HCl (solvent: water) (singlet) was studied in B3LYP-D4/C-PCM with no outer waters, where its length of the Cl–H bond to the most positive H atom equals 1.294 angstrom and its ZPVE equals 17.1 kJ mol⁻¹.